aluminium arsenide in #205 by HSE06 => calculated bandgap energy 0.92 eV [measured: AlAs (F-43m): band gap = 2.17 eV (298 K)]